Simulation summary

Task: estimate the r²SCAN+rVV10 result for the reaction Zn-O + H2O → Zn-OH + H-O of one molecule with one Zn-O bond in Zn2SiO4 in the amorphous state (at one 1.9 Å bond picked as typical, with the attacked Zn bonded to 4 O, and the leaving O to 1 Si and 2 Zn at angles of 113° and 119° to the bond, before the molecule comes) (remark: a learned potential made the glass).
Answer: Bader charge of the attacked Zn 1.34 e and Bader charge of the leaving O -1.48 e

Q: What does r²SCAN+rVV10 give for the reaction Zn-O + H2O → Zn-OH + H-O of one molecule with one Zn-O bond in InGaZnO4 in the amorphous state (at one 1.97 Å bond picked for a low transition state, with the attacked Zn bonded to 4 O, and the leaving O to 2 Zn and 2 In at angles of 84°, 113° and 166° to the bond, with the molecule beside it, before it reacts) (remark: a learned potential made the glass; other bonds change too)?
A: The Bader charge of the attacked Zn is 1.30 e, the Bader charge of the leaving O is -1.28 e, the Bader charge of the molecule's O is -1.32 e and the Bader charge of the transferred H is 0.65 e.